amorphous gallium zinc oxide with an atomic Ga:Zn ratio of 1:2, O atom (bonded to 1 Ga and 2 Zn; 3.70 Å from the defect) at an O vacancy holding one H (charge +1; as H on metal; the missing O was bonded to 2 Ga and 1 Zn; nearest metals Zn at 1.9 Å, Ga at 2.0 Å, Ga at 2.4 Å, Zn at 3.2 Å and Ga at 3.3 Å); HSE06 on r2SCAN geometries (remark: such values missed their lab check; a learned potential made the glass); C_Q(¹⁷O): 5.37 MHz
O-doped GaP (F-43m, 6.25% of P sites substituted, 1.5×10²¹ cm⁻³), neutral dopants in a periodic supercell, undoped r2SCAN lattice parameters, without SOC; LAK on r2SCAN geometries (remark: not checked against measurements; one dopant per cell can't show mixed charge states); number of free carriers per dopant atom in the host bands: 0.00
pristine monoclinic HfO₂(001), C atom (bonded to 3 H and Si; one of 2 alike) of intact adsorbed SiMe2(NMe2)2, coverage = 0.95/nm2; r2SCAN ΔSCF on r2SCAN+rVV10 geometries (remark: its lab check passed, but had no case like this; the surface is metastable, as it has a lower form; a bond of the surface opens); EB(C 1s) (adsorbate-free surface E_vac = 0, calibrated to one experimental line): 289.99 eV
amorphous GeSe2, reaction Se-Se + CH3OH → Se-OCH3 + H-Se of one molecule with one Se-Se bond, at one 2.36 Å bond picked for a low transition state, with the attacked Se bonded to 1 Ge and 1 Se, and the leaving Se to 1 Se and 1 Ge at an angle of 101° to the bond, in the product; r2SCAN+rVV10 (remark: a learned potential made the glass); internuclear distance r(Se–Se), attacked atom to leaving atom: 2.89 Å; interatomic distance from the attacked Se center to the O of the reacting molecule: 1.88 Å; separation between the incoming molecule's O and the transferred H: 5.35 Å; distance between the leaving Se and the transferred H: 1.48 Å
RuAl(110)/Pca2_1-Hf₀.₅Zr₀.₅O₂(001)/RuAl(110) heterostructure under short-circuit boundary conditions, 8 cation planes thick, ordered alloy, CsCl-type RuAl strained to fit the film, abrupt single-domain model, polarization counted from cubic fluorite, with 1 O removed for each outermost cation at its top interface, at the bottom electrode; TASK on r2SCAN+rVV10 geometries (remark: the same calculation in r2SCAN+rVV10 missed its lab check; includes any change in the interface's bonding); Φn(P away from electrode) − Φn(P toward electrode): -0.40 eV
Pca2_1 Hf₀.₅Zr₀.₅O₂ (001) slab in vacuum (6 cation layers), alternating hafnium and zirconium planes, polar direction c, 1 by 2 cell of area 53 Å² in which the positive face gains 3 OH⁻ and the negative face gains 3 H⁺; LDA on r2SCAN+rVV10 geometries (remark: not checked against measurements; includes the effect of the field from its faces' net charge; rough, as the bare film leaves this phase); E_ads per charge pair put on the faces of the bare film by taking up H₂O (negative if favourable): -2.023 eV
NbC in Fm3̄m, vacancy-mediated migration of Ga, substitutional on the C site, paired with V_C; RPBE on r2SCAN geometries (remark: the same calculation in r2SCAN missed its lab check; the ideal crystal is unstable in this method); extrinsic diffusion activation energy (fixed vacancy concentration): 2.60 eV
amorphous Ga₂O₃, O atom (bonded to 3 Ga at 1.84 to 1.96 Å) (the lower in coupling of 2 such), defect-free, melt-quenched sample 6; r²SCAN (remark: such values missed their lab check; a learned potential made the glass); C_Q(¹⁷O): 5.83 MHz; asymmetry parameter η of the electric field gradient tensor: 0.24
the reaction SiI3CH3* → CH3* + SiI3* on Si-terminated hexagonal MoSi2(10-11); harmonic transition-state theory on r2SCAN+rVV10//rev-vdW-DF2 (remark: the same calculation in rev-vdW-DF2 missed its lab check on barriers; the surface itself rearranges; an adsorbate has partly split); log10 of the reverse rate coefficient in s⁻¹ per surface site at 300 °C, for unit coverages of the reacting species: -12.1
gas-phase dissociation MgCp2(OH2)⁺ → MgCp(OH2) + Cp⁺; ωB97M-V//ωB97X-D3(BJ) (remark: not checked against measurements); fragmentation energy at 0 K: 4.55 eV
a-HfSiO₄, reaction Si-O + CH3OH → Si-OCH3 + H-O of one molecule with one Si-O bond, single site picked for low TS energy, d(Si–O) = 1.6 Å, attacked Si coordination 4 O, leaving O coordination 1 Si + 1 Hf, ∠Si–O–Hf = 151°; rev-vdW-DF2 on r2SCAN+rVV10 geometries (remark: barely checked against measurements; a learned potential made the glass; other bonds change too; probably about 0.2 eV too low, to judge by coupled cluster on molecules; the search is unsure in glasses with a metal; includes the molecule's move from another atom, where it may react more easily; the attacked bond doesn't fully break); activation energy relative to the molecule's lowest-energy state next to the bond: 1.33 eV
reaction Ir(C2H4)2(Cp)* → Ir(cyclo[CCHCHCHCH])(C2H4)2* + H* on Ir(211) precovered with 7.7 NH per nm², 1.82 nm² surface supercell; rev-vdW-DF2 (remark: this method missed its lab check on clean surfaces' barriers; it binds differently on the clean surface); change in transition-state energy from the clean surface, with both energies relative to the gas: 3.50 eV
ordered Ga₀.₅Al₀.₅Sb in P4̄m2, Sn substitutional on Sb, chemically ordered alloy; r2SCAN+rVV10 with HSE06 band edges (remark: spin-orbit coupling matters here, and is left out; may be too deep; only probably shallow; this method missed its lab check); (0/−1) charge transition level above the VBM: 0.04 eV; (0/−1) charge transition level below the CBM: 1.06 eV
HCOOH* dissociation into HCO* and OH* on O-precovered Mo(110) (6.2 O/nm²), 1.12 nm² surface supercell; r2SCAN+rVV10//rev-vdW-DF2 (remark: not checked against measurements); reaction energy with each species adsorbed separately: -1.48 eV
GaF₃(011̄2) with one added GaF₃ unit, reaction Ga* + 3 F* + 3 HNMe2(g) → Ga(NMe2)3(g) + 3 HF(g) at the added Ga atom (originally bonded to 6 F), surface unit cell of 2.01 nm²; HSE06-D3(BJ)//r2SCAN+rVV10 (remark: r2SCAN+rVV10 missed its lab check on which materials etch); total reaction energy per atom removed: 3.84 eV
clean Au(111) single-crystal surface, ordered monolayer of the alkyne C6H10 (R-C≡CH → RCC* + ½ H2, R = butyl), Γ = 5.49 molecules nm⁻², 2/cell; rev-vdW-DF2 (remark: this kind of calculation missed its lab check; such changes were mostly too negative; without the herringbone reconstruction); overlayer-induced change in work function ΔW: -2.26 eV
α-AlF3(11-20), reaction Al(CO)2* + 3 F* → Al vacancy + AlF3(CO)2(g) at a top Al atom (originally bonded to 5 F), 1.39 nm² cell; HSE06-D3(BJ)//r2SCAN+rVV10 (remark: not checked against measurements; a state may be metastable); desorption energy (E_des) of the etch product: 3.41 eV
protolytic elimination of HCl from RhCl(PF₃)₂ + H₂O₂ to form Rh(OOH)(PF₃)₂ in the gas phase; CCSD(T)//ωB97X-D3(BJ) (remark: the same calculation in ωB97M-V missed its lab check on transition metals' reaction enthalpies); ΔH of reaction at 298 K: 17.6 kJ mol⁻¹
post-reactive complex in the gas-phase abstraction reaction of Ga(CH₃)₃ with NH₂ to give Ga(CH₂)(CH₃)₂ and NH₃, multiplicity = 2; ωB97X-D3(BJ); scissile C–H bond distance: 3.31 Å; Mayer bond order of the C–H bond broken in the reaction: 0.00; nitrogen–hydrogen distance for the bond that the reaction forms: 1.01 Å; MBO(N–H) for the bond formed during the reaction: 0.97
diamond cubic Si, Cr-Au pair (Crᵢ–Au_Si), charge +1, spin 1, about C3v symmetry, nucleus: Cr with 9 Si at 2.49 to 2.77 Å and 1 Au at 2.59 Å, part of the defect and with the most spin; r2SCAN on HSE06 geometries (remark: may be spin-contaminated); ∫(ρ↑ − ρ↓) dV over the atom's Voronoi cell: 3.373 electrons
amorphous indium zinc oxide with an atomic In:Zn ratio of 1:2, Zn atom (bonded to 5 O; 3.56 Å from the defect) at interstitial H (charge -1; as a hydroxyl; nearest metals In at 2.5 Å, In at 2.6 Å, In at 2.8 Å, In at 2.9 Å and In at 3.3 Å); LAK on r2SCAN geometries (remark: such values missed their lab check; a learned potential made the glass; metals trap two of the electrons, and in HSE06 such forms are almost never as stable as charge +1; includes a lasting rearrangement of the glass); ⁶⁷Zn NQCC (C_Q): 11.9 MHz
amorphous gallium zinc oxide with an atomic Ga:Zn ratio of 1:1, O atom (bonded to 2 Ga and 1 Zn; 2.82 Å from the defect) at an O vacancy holding one H (charge +1; as H on metal; the missing O was bonded to 1 Ga and 3 Zn; nearest metals Zn at 2.0 Å, Zn at 2.0 Å, Ga at 2.1 Å, Zn at 2.1 Å and Ga at 3.2 Å); r²SCAN (remark: not checked against measurements; a learned potential made the glass; without the cell's charged background, about 0.2 eV higher per unit of positive charge; with the core hole its sign may differ); O 1s XPS binding energy shift (initial-state approximation) referenced to the mean of all O sites in the defect-free film: -0.28 eV; initial-state oxygen 1s core-electron binding energy minus that of the same atom without the defect: 0.03 eV
a-In–Ga–Zn–O with cation ratio In:Ga:Zn = 5:1:3, Zn atom (bonded to 4 O at 1.94 to 2.04 Å), defect-free, melt-quenched sample 6; HSE06 on r2SCAN geometries (remark: such values missed their lab check; a learned potential made the glass); ⁶⁷Zn NQCC (C_Q): 18.8 MHz
densified non-crystalline SiO₂, reaction Si-O + NH3 → Si-NH2 + H-O of one molecule with one Si-O bond, at a typical Si–O–Si linkage of 148°, breaking bond 1.61 Å, target Si bonded to 4 O, leaving O to 2 Si; transition-state theory on r2SCAN+rVV10 (remark: not checked against measurements; the glass is a bond-switching model; a higher saddle may lie on the way; no tunnelling or back reaction); log10 prefactor (s⁻¹, incl. ZPE term, 900 °C): 11.2